GePbSi4 in Imm2 by GGA-PBEsol → ΔEf 0.22 eV atom⁻¹
LaY3 in P-6m2 by r2SCAN+SOC → volume per atom 34.7 Å3/atom
cristobalite-type germanium dioxide in P41212, +2% biaxial strain in the (110) plane by r²SCAN → static relative permittivity 5.2 [lab value: unstrained GeO2 (phase not stated): static permittivity = 7.44 (in the basal plane, 298 K, infrared)]
Ge2SnTa in Pmc21 by r²SCAN → mass per unit volume 8.313 g/cc, average distance from each atom to its closest neighbor 2.624 Å, lattice constant a 3.941 Å, unit cell dimension b 8.397 Å, unit cell dimension c 5.372 Å, mean bond length between the Ta site and its 4 nearest neighbours 2.640 Å
BaCa2SeO6 in R-3, +2% biaxial strain in the (0001) plane by PET-OMat-S (machine-learned potential) (remark: without LO-TO splitting) → top zone-centre optical mode 609 cm⁻¹
AlCInTi2 in P4/mmm, on the lattice of Sc2InAlC by PBEsol+DMFT → largest long-lived d-shell local moment in the paramagnetic state 0.310 μ_B, largest instantaneous d-shell moment m_inst 1.643 μ_B, m*/m_band 1.281
Ge2LaNbO8 in I-4m2 by GGA-PBEsol → static relative permittivity 19.9
cesium hexafluoroiodate(V) (CsIF6) in R-3 by mBJ (remark: doubtful) → hole effective mass (harmonic mean over directions) 8.059 m_e
Cl3HgIPb2 in Cm by MACE-MPA-0 (machine-learned potential) (remark: doubtful: it relaxed to a cell whose proportions differ from the given one's by over 8%) → B0 6 GPa
ordered In0.25Ga0.75P in P3m1 by GGA-PBEsol → volume per atom 21.4 Å3/atom
AlIn5N6 in Cmmm by PET-OMat-S (machine-learned potential) (remark: without LO-TO splitting) → top zone-centre optical mode 556 cm⁻¹
chlorogermane (GeH3Cl) in Cmc21, at 1.5 GPa by rVV10 → theoretical minimum direct band gap 4.282 eV